{"compound": "the gas-phase ion-pair formation e⁻ + MoO2Cl(OiPr) → MoOCl(OiPr)⁺ + O⁻ + e⁻", "method": "PBE0-D3(BJ)//ωB97X-D3(BJ)", "remark": "not checked against measurements", "thermochemical threshold E_th(0 K) [eV]": 12.73}
{"compound": "reaction VO2Cl(g) + e⁻ → VO2(g) + Cl⁻(g)", "method": "ωB97M-V//ωB97X-D3(BJ)", "remark": "not checked against measurements; unsure, as CCSD(T) disagrees", "thermochemical threshold E_th(0 K) [eV]": 0.53}
{"compound": "gas-phase dissociative ionization e⁻ + 4-ClC6H4NH2 → C6H4Cl (SMILES Clc1cc[c]cc1) + NH2⁺ + 2 e⁻", "system": "parent molecule: 4-chloroaniline", "method": "PBE0-D3(BJ)//ωB97X-D3(BJ)", "thermochemical threshold E_th(0 K) [eV]": 15.52}
{"compound": "the gas-phase dissociative ionization e⁻ + WO2(NEtMe)2 → WO2(NEtMe) + NEtMe⁺ (rearranged) + 2 e⁻", "method": "B2GP-PLYP-D3(BJ)//ωB97X-D3(BJ)", "remark": "not checked against measurements", "thermochemical threshold E_th(0 K) [eV]": 9.21}
{"compound": "gas-phase EI fragmentation RuO2F + e⁻ → [RuOF]⁺ + O + 2e⁻", "method": "PBE0-D3(BJ)//ωB97X-D3(BJ)", "remark": "not checked against measurements", "thermochemical threshold E_th(0 K) [eV]": 13.77}
{"compound": "gas-phase dissociative ionization e⁻ + Ti(OMe) → Ti⁺ + OCH3 + 2 e⁻", "method": "PBE0-D3(BJ)//ωB97X-D3(BJ)", "remark": "not checked against measurements; a ground state's spin is unsure", "thermochemical threshold E_th(0 K) [eV]": 10.54}
{"compound": "the gas-phase dissociative ionization e⁻ + Si(OH)(OEt) → Si(OEt)⁺ + OH + 2 e⁻", "method": "r2SCAN-D4//ωB97X-D3(BJ)", "remark": "not checked against measurements", "thermochemical threshold E_th(0 K) [eV]": 11.40}
{"compound": "electron-induced fragmentation of gas-phase TaS into S⁺, a neutral tantalum atom and 2 outgoing electrons", "method": "ωB97M-V//ωB97X-D3(BJ)", "remark": "not checked against measurements; includes a large, rough spin-orbit shift; a ground state's spin is unsure; an atom's spin-orbit lowering may be too small", "thermochemical threshold E_th(0 K) [eV]": 15.61}
{"compound": "reaction CrBr4(g) + e⁻ → CrBr3(g) + Br⁻(g)", "method": "B2GP-PLYP-D3(BJ)//ωB97X-D3(BJ)", "remark": "not checked against measurements; spin-contaminated", "thermochemical threshold E_th(0 K) [eV]": -0.89}
{"compound": "the gas-phase ion-pair formation e⁻ + VO(OiPr)3 → VO(OiPr)2⁻ + OiPr⁺ (rearranged) + e⁻", "method": "B2GP-PLYP-D3(BJ)//ωB97X-D3(BJ)", "remark": "not checked against measurements", "thermochemical threshold E_th(0 K) [eV]": 8.95}
{"compound": "reaction TaHCl(g) + e⁻ → TaCl(g) + H⁻(g)", "method": "ωB97M-V//ωB97X-D3(BJ)", "remark": "not checked against measurements; includes a large, rough spin-orbit shift; a ground state's spin is unsure", "thermochemical threshold E_th(0 K) [eV]": 2.01}
{"compound": "the gas-phase dissociative ionization e⁻ + SiMe2(SH) → SiMe2 + SH⁺ + 2 e⁻", "method": "B2GP-PLYP-D3(BJ)//ωB97X-D3(BJ)", "remark": "not checked against measurements", "thermochemical threshold E_th(0 K) [eV]": 13.18}
{"compound": "gas-phase dissociative ionization e⁻ + InH2(iPr) → InH(iPr)⁺ + H + 2 e⁻", "method": "r2SCAN-D4//ωB97X-D3(BJ)", "remark": "not checked against measurements", "thermochemical threshold E_th(0 K) [eV]": 8.96}
{"compound": "gas-phase dissociative electron attachment e⁻ + GeH3(NMe2) → GeH2(NMe2) + H⁻", "method": "r2SCAN-D4//ωB97X-D3(BJ)", "remark": "not checked against measurements", "thermochemical threshold E_th(0 K) [eV]": 2.50}
{"compound": "reaction WO2F2(g) + e⁻ → WO2F(g) + F⁻(g)", "method": "CCSD(T)//ωB97X-D3(BJ)", "remark": "not checked against measurements", "thermochemical threshold E_th(0 K) [eV]": 2.67}
{"compound": "gas-phase dissociative ionization e⁻ + CMe2 → CMe + CH3⁺ + 2 e⁻", "method": "ωB97M-V//ωB97X-D3(BJ)", "remark": "not checked against measurements; a ground state's spin is unsure", "thermochemical threshold E_th(0 K) [eV]": 13.31}